First-principles data

Q: What does DFT-PBEsol give for Ba2MnFeO6 (P4/mmm, No. 123)?
A: The formation enthalpy is -2.11 eV atom⁻¹.

Task: estimate the DFT-PBE result for NdMnGa3 (Pnma, No. 62).
Answer: volume 19.4 Å³/atom

Task: estimate the MACE-MPA-0 (machine-learned potential) result for Cd2ZrTiO4S2 (I4mm, No. 107).
Answer: C11 173.2 GPa, C12 64.35 GPa, C13 63.57 GPa, C33 146.4 GPa and C44 -32.15 GPa

Q: What does r²SCAN+D4 give for Al8Te3Se3S2 (P3m1, No. 156) (remark: doubtful: it includes the strain energy of another functional's geometry)?
A: The formation enthalpy is -0.68 eV atom⁻¹.

Q: What does vdW-DF-cx give for HfTaC2 (R-3m, No. 166)?
A: The formation enthalpy is -0.96 eV atom⁻¹.

Task: estimate the PW91 result for CrTiCN (P4/mmm, No. 123) (remark: not the ground state).
Answer: magnetic moment 0.51 Bohr magnetons per atom

Task: estimate the DFT-HSE06 result for H12CuSnN2O6 (P-1, No. 2) (+3% isotropic strain within the (100) plane).
Answer: magnetic moment 0.05 Bohr magnetons per atom

Task: estimate the PBE+D3(BJ) result for Pt5SSe5Te4 (P3m1, No. 156) (-2% isotropic strain within the (0001) plane).
Answer: density of states N(E) averaged over approximately E_F ± 0.4 eV 0.333 states/eV per atom, energy difference ΔE with respect to the unstrained lattice 8.832 meV/atom and average in-plane normal stress (+ tensile, − compressive) -3.363 GPa

Q: What does revPBE give for Mn3Pt (P6_3/mmc, No. 194) (+4.5% uniaxial deformation along [1-100])?
A: The total density of states (TDOS) at E_F is 0.503 states/eV per atom.

Task: estimate the PET-OMAD-S (machine-learned potential) result for B2 YRh (Pm-3m) (-2.25% uniaxial strain along [001]) (remark: without LO-TO splitting).
Answer: top zone-centre optical mode 150 1/cm

Q: What does rSCAN give for Ta2Nb4Se15 (Cm, No. 8) (remark: doubtful: it includes the strain energy of another functional's geometry)?
A: The formation enthalpy is -0.60 eV atom⁻¹.

Q: What does DFT-r2SCAN give for ZrHfN2 (P4/mmm, No. 123) (remark: doubtful: it includes the strain energy of another functional's geometry)?
A: The formation enthalpy is -1.98 eV atom⁻¹.